First-principles data

Task: estimate the DFT (r2SCAN) result for Sc8RhGa3 (P63mc).
Answer: DOS at the Fermi level 0.14 per eV per atom

Task: estimate the DFT (r2SCAN) result for Li3Cd2IrO6 (C2/m).
Answer: ⟨q_Bader⟩(Li) 0.91 e, ⟨q_Bader⟩(Cd) 1.24 e, ⟨q_Bader⟩(Ir) 1.97 e and ⟨q_Bader⟩(O) -1.20 e

Q: What does r²SCAN + SOC give for PbSe (Cmcm)?
A: The hole-band spin splitting is 0.00 meV, the linear spin-splitting coefficient for holes is 0.00 eV Å, the conduction-band spin splitting is 0.00 meV and the coefficient α of the linear-in-k spin splitting in the conduction band is 0.00 eV Å.

Q: What does DFT (r2SCAN) give for La2MnTiS6 (P2_1/c)?
A: The hole effective mass at 9 degrees from the crystallographic c direction is 2.1 m_e, the mh* along b is 3.6 m_e and the mh* (9° from a*) is 4.5 m_e.